| Formula | Symmetry | Method | Result |
|---|---|---|---|
| Nb3V4Sn2 | P-3m1 | r2SCAN meta-GGA | real part of the relative permittivity at 633 nm 16; imaginary part of the dielectric constant at a wavelength of 633 nm 27 |
| TiNi2Cu2 | Immm | r2SCAN meta-GGA | ε″ (interband, 0.5 eV) 55; ε″ (interband, 0.75 eV) 39; ε″ (interband, 1 eV) 32; ε″ (interband, 1.25 eV) 25; ε″ (interband, 1.5 eV) 25; ε″ (interband, 2 eV) 25 |
| Zr4RhC2 | Cmcm | r2SCAN meta-GGA | volume per atom 16 Å³ per atom |
| Ti3P | I-4 | r2SCAN meta-GGA | volume per atom 15 Å³ per atom |